Ca-doped m-Hf0.5Zr0.5O2 (P21/c), 3.12 cat% Ca, with 1.56% compensating O vacancies, εxx = εyy = 0% referred to the polar phase's (111) plane, this phase's own lowest-energy orientation, one SQS realization, Zr16Hf15CaO63 by r2SCAN+rVV10 (remark: the monoclinic phase is strongly distorted) -> effective coordination number of calcium 5.8, average bond length of Ca 2.296 Å, effective coordination number of hafnium 6.2, average bond length of Hf 2.111 Å, effective coordination number of zirconium 6.2, average bond length of Zr 2.129 Å
P42/nmc-phase HfO2 whose cation sites are 3.12% Ca and whose O sites are 1.56% vacant, the vacancies compensating the dopant, fully relaxed Hf31CaO63 supercell, one special quasi-random structure by r2SCAN+rVV10 -> effective coordination number of calcium 6.6, average bond length of Ca 2.326 Å, effective coordination number of hafnium 6.6, average bond length of Hf 2.134 Å, effective coordination number of oxygen 3.3, average bond length of O 2.137 Å
monoclinic (P21/c) Hf0.5Zr0.5O2 with Ca on 3.12% of the cation sites, compensating vacancies on 1.56% of the O sites and uncompensated vacancies on 1.56% of the O sites, stress-free, one quasi-random Zr16Hf15CaO62 cell by r2SCAN+rVV10 -> effective coordination number of calcium 5.9, average bond length of Ca 2.272 Å, effective coordination number of hafnium 6.5, average bond length of Hf 2.121 Å, effective coordination number of zirconium 6.5, average bond length of Zr 2.138 Å
t-phase HfO2 (space group P42/nmc) with 6.25 cation% Ca and 6.25 cation% Mo, fully relaxed Hf28Ca2Mo2O64 supercell, one special quasi-random structure by r2SCAN+rVV10 (remark: the tetragonal cell is distorted, and is tetragonal only on average) -> effective coordination number of calcium 7.5, average bond length of Ca 2.349 Å, effective coordination number of hafnium 6.6, average bond length of Hf 2.135 Å, effective coordination number of molybdenum 4.3, average bond length of Mo 1.823 Å